{"formula": "β-Ga2O3 (C2/m) with Ce on 1.67% of the Ga sites (6.3×10²⁰ cm⁻³)", "case": "periodic array of neutral dopants, site beside 6 O, at the undoped r2SCAN lattice", "xc": "r²SCAN", "remark": "not checked against measurements; dopant states pin the Fermi level, so the carrier count is an estimate", "difference in Fermi level depth in the conduction band (with SOC minus without, undoped host, rigid bands, equal electron count) [eV]": 0.000}
{"formula": "fluorine-doped α-Ga2O3 (R-3c), 4.17% O-site substitution, 2.6×10²¹ cm⁻³", "case": "periodic array of neutral dopants, at the undoped r2SCAN lattice", "xc": "r²SCAN", "remark": "not checked against measurements", "difference in Fermi level depth in the conduction band (with SOC minus without, undoped host, rigid bands, equal electron count) [eV]": 0.000}
{"formula": "ZnTe (F-43m) with Li on 1.56% of the Zn sites (2.8×10²⁰ cm⁻³)", "case": "periodic array of neutral dopants, at the undoped r2SCAN+rVV10 lattice", "xc": "r²SCAN", "remark": "not checked against measurements", "SOC-induced change in E_VBM − E_F (undoped host, rigid-band approximation, same hole concentration) [eV]": 0.095}
{"formula": "Cl-doped wurtzite CdS (P6₃mc) with Cl on 2.78% of the S sites (5.5×10²⁰ cm⁻³)", "case": "periodic array of neutral dopants, at the undoped r2SCAN+rVV10 lattice", "xc": "r²SCAN", "remark": "not checked against measurements", "difference in Fermi level depth in the conduction band (with SOC minus without, undoped host, rigid bands, equal electron count) [eV]": 0.000}
{"formula": "F-43m AlAs containing 6.8×10²⁰ cm⁻³ of Zn_Al defects (3.12% of Al sites)", "case": "periodic array of neutral dopants, at the undoped r2SCAN lattice", "xc": "r²SCAN", "remark": "not checked against measurements", "SOC-induced change in E_VBM − E_F (undoped host, rigid-band approximation, same hole concentration) [eV]": 0.077}
{"formula": "Te_P-doped InAlP2 (P-4m2) at 1.56% site fraction, 3.4×10²⁰ Te/cm³", "case": "ordered alloy, periodic array of neutral dopants, at the undoped r2SCAN lattice", "xc": "r²SCAN", "remark": "not checked against measurements", "difference in Fermi level depth in the conduction band (with SOC minus without, undoped host, rigid bands, equal electron count) [eV]": 0.023}
{"formula": "F-43m CdTe containing 2.3×10²⁰ cm⁻³ of In_Cd defects (1.56% of Cd sites)", "case": "periodic array of neutral dopants, at the undoped r2SCAN+rVV10 lattice", "xc": "r²SCAN", "remark": "not checked against measurements", "difference in Fermi level depth in the conduction band (with SOC minus without, undoped host, rigid bands, equal electron count) [eV]": 0.012}
{"formula": "Pmc21 MgZnO2 doped with 1.3×10^21 cm^-3 Hf on Mg sites (6.25% substitution)", "case": "ordered alloy, periodic array of neutral dopants, at the undoped r2SCAN lattice", "xc": "r²SCAN", "remark": "not checked against measurements", "difference in Fermi level depth in the conduction band (with SOC minus without, undoped host, rigid bands, equal electron count) [eV]": -0.001}
{"formula": "AlSb (F-43m) with Be on 3.12% of the Al sites (5.4×10²⁰ cm⁻³)", "case": "periodic array of neutral dopants, at the undoped r2SCAN+rVV10 lattice", "xc": "r²SCAN", "remark": "not checked against measurements", "SOC-induced change in E_VBM − E_F (undoped host, rigid-band approximation, same hole concentration) [eV]": 0.132}
{"formula": "2H-MoTe2 (P63/mmc) substitutionally doped with tantalum to 2.6×10²⁰ cm⁻³ (2% of the molybdenum sites)", "case": "bulk layered crystal, periodic array of neutral dopants, at the undoped r2SCAN+rVV10 lattice", "xc": "r2SCAN on r2SCAN+rVV10 geometries", "remark": "not checked against measurements", "SOC-induced change in E_VBM − E_F (undoped host, rigid-band approximation, same hole concentration) [eV]": -0.013}